DFT results

1. Sc2Pt4SiGe (space group No. 38): PET-OMAD-S (machine-learned potential) polycrystalline transverse sound velocity 2.393 km s⁻¹, Debye temperature derived from elastic moduli 316.9 K
2. Ca2AgAl7 (space group No. 115), Cd at the Ag position, 1 in every 4 substituted: r²SCAN ΔE_sub 0.21 eV
3. MnNi3Ga, (110) film, about 8 Å thick (on the ordered crystal's own axes), with Pd for the outermost Ni: PBEsol D(E) averaged from about 0.2 eV below to about 0.2 eV above EF 0.807 states/eV per atom, electron spin polarization in an energy window around EF -6.87 %, largest local magnetic moment (spin contribution) 3.495 Bohr magnetons
4. HfZrIr6 (space group No. 123), vanadium at the Zr position, 1 in every 4 substituted: r2SCAN+SOC (remark: doubtful: it includes the strain energy of another functional's geometry) ΔE_sub 1.12 eV
5. Mg2ScZn (space group No. 216): r2SCAN+D3(BJ) D(E) averaged from about 0.4 eV below to about 0.4 eV above EF 0.392 states/eV per atom
6. WRuCo2 (space group No. 123), neutral vacancy on the Co sublattice, 32-site supercell, all Δμ = 0 relative to the elemental phases: HSE06 (remark: doubtful: it includes the strain energy of another functional's geometry) formation enthalpy 2.21 eV
7. MgY2CoC (space group No. 123), Pd at the Co position, 25% Pd-doped: HSE06 D(E) averaged from about 0.4 eV below to about 0.4 eV above EF 0.464 states/eV per atom
8. Y2Ag2Sn (space group P4/mbm), (100) surface, 11.4 Å film: r²SCAN electron work function 3.19 eV
9. HfMoN (1 0 1) (space group No. 129), 8.8 Å thick: HSE06 electron work function 4.34 eV
10. YAlO3 (space group No. 62): GW (G0W0 from r2SCAN) calculated width of the largest electronic gap close to EF 8.001 eV, calculated HOMO-LUMO gap 8.001 eV
11. Zr2Co2Sn (1 1 0) (space group No. 65), 14.9 Å thick: r²SCAN electron work function 3.48 eV
12. Ni12AlAgCu2 (space group No. 2): HSE06 (remark: doubtful: it includes the strain energy of another functional's geometry) mixing energy relative to Ni6AgCu and Ni6AlCu in the C2/m structure 5.892 meV atom⁻¹
13. NiPd2Tl (space group No. 123): PBEsol calculated bandgap energy 0.00 eV
14. Sn4Zn4Te5Se3 (space group Cmm2): rev-vdW-DF2 n at 193 nm 1.298, imaginary part of the refractive index at 193 nm 2.071
15. NbMo3S4Se4 (space group No. 25), Te at the Se position (next to 3 Mo), 1 in every 8 substituted: rVV10 ΔE_sub 0.62 eV
16. Pt4CuGa (space group C2/m), (100) surface, 16.5 Å film: r²SCAN D(E) averaged from about 0.2 eV below to about 0.2 eV above EF 0.586 states/eV per atom
17. La8P4S3 (space group No. 12): HSE06 calculated bandgap energy 0.00 eV
18. CrCo4 (1 1 0) (space group No. 87), 7.7 Å thick: PBEsol (remark: doubtful) electron work function 4.48 eV
19. Ba6IrPt (10-10) (space group No. 148), 11.0 Å thick: PBEsol surface energy 0.36 J m-2
20. RuH (space group No. 225): HSE06 D(E) averaged from about 0.4 eV below to about 0.4 eV above EF 0.428 states/eV per atom
21. Mg2TiAu3 (space group P4/mmm), (101) surface, 6.0 Å film: optB86b-vdW+SOC (remark: doubtful: it includes the strain energy of another functional's geometry) surface energy 1.43 J m-2
22. Pb2RuBiO6, (001)-cut slab, thickness ≈ 8 Å, indices referred to the ordered cell, Ba substituted for the outermost Pb: HISS calculated bandgap energy 2.45 eV
23. Cs2SnHg2Te4 (space group No. 2), neutral Hg-on-Sn antisite, supercell of 36 atoms: M06-SX calculated width of the largest electronic gap close to EF 1.300 eV, calculated HOMO-LUMO gap 1.300 eV
24. CaY3 (11-20) (space group No. 187), 7.2 Å thick: TM electron work function 2.89 eV
25. In2Ga2S3Se (space group R3m), neutral S vacancy (site 2 of 3), 32-atom cell, from the pure elements: r2SCAN+D3(BJ) formation enthalpy 2.59 eV
26. HfTi2VO8, (001)-cut slab, thickness ≈ 10 Å, indices referred to the ordered cell, Se substituted for the outermost O: PBEsol magnetic moment per atom 0.12 μ_B/atom
27. Ta13W3 (space group No. 38), neutral O in an interstitial position, supercell of 32 atoms: N12 D(E) averaged from about 0.4 eV below to about 0.4 eV above EF 1.017 states/eV per atom
28. Zr2Ta4C5Si (space group No. 6), neutral vacancy on the Ta sublattice (6-fold site), 24-site supercell, all Δμ = 0 relative to the elemental phases: optB88-vdW (remark: doubtful: it includes the strain energy of another functional's geometry) formation enthalpy 4.93 eV
29. CeAgPb (10-10) (space group No. 186), 4.2 Å thick: PBEsol calculated bandgap energy 0.00 eV
30. BaSr2InO (space group P4/mmm), neutral Sr vacancy, 30-atom cell, from the pure elements: PBEsol formation enthalpy 1.27 eV
31. Ta2CrMn3 (space group No. 166): LDA D(E) averaged from about 0.4 eV below to about 0.4 eV above EF 1.359 states/eV per atom, electron spin polarization in an energy window around EF 7.03 %, largest local magnetic moment (spin contribution) 0.819 Bohr magnetons
32. Ba2CaGa2P4 (space group No. 12): HSE06 calculated bandgap energy 0.92 eV